Simulation summary

Calculations on Al3P2As (P3m1) with DFT (PBEsol) yield a static dielectric constant of 10.9.

Calculations on ZrPdNi2Si4 (Pm) (+4.5% biaxial strain in the (001) plane, other dimensions held) with PET-OMat-S (machine-learned potential) yield an energy relative to the unstrained cell of 50.95 meV/atom and a mean in-plane stress, positive in tension of 11.12 GPa.